First-principles data

compound & symmetry & case & theory & average outward relaxation of the first-neighbor shell around the defect [angstrom] & max. displacement of host atoms [angstrom] \\
\hline
GeSi$_8$C & Imm2 & neutral Si-site vacancy ($\mathrm{V_{Si}}$) (site 2 of 8), 50-site supercell & r2SCAN meta-GGA & -0.342 & 0.477 \\
Ge$_{10}$Si$_5$C & P1 & neutral Ge-site vacancy ($\mathrm{V_{Ge}}$) (site 4 of 10), 32-site supercell & r2SCAN meta-GGA & 0.103 & 0.537 \\